formula & symmetry & case & method & remark & result \\
\hline
cesium borohydride(110) slab & F$\bar{4}$3m, No. 216 & 12.8 Å film & HISS & - & ionization potential (IP) 7.6 eV \\
TaW$_{3}$Mo$_{3}$N$_{7}$ & Cm, No. 8 & neutral molybdenum monovacancy (site 3 of 3), 42-atom cell, from the pure elements & PET-OMat-S (machine-learned potential) & - & formation enthalpy -1.1 eV \\
PtAuCuIn(100) slab & I$\bar{4}$m2, No. 119 & 8.0 Å film & r²SCAN & - & average distance from each atom to its closest neighbor 2.694 Å; z$_{max}$ − z$_{min}$ of the slab's atomic positions 6.916 Å; closest atom–atom distance 2.657 Å \\
PbTe2 & Pa-3 & (001) surface, 7.6 Å film & HLE16 & - & ionization potential (IP) 5.5 eV \\
MgB(11$\bar{2}$0) slab & R$\bar{3}$m, No. 166 & 7.8 Å film & r²SCAN & - & specific surface energy 1.7 J/m^2 \\
InB$_{4}$Sb$_{5}$ & Cm, No. 8 & neutral antimony monovacancy (next to 3 B), 30-atom cell, from the pure elements & LDA & doubtful: it includes the strain energy of another functional's geometry & formation enthalpy 0.6 eV \\
Sr$_{2}$Ag$_{2}$In(010) slab & C2/c, No. 15 & 6.1 Å film & LDA & - & specific surface energy 1.0 J/m^2 \\
Ga$_{2}$Sn$_{2}$Bi(101) slab & I4/mmm, No. 139 & 3.8 Å film & WC & - & specific surface energy 0.6 J/m^2 \\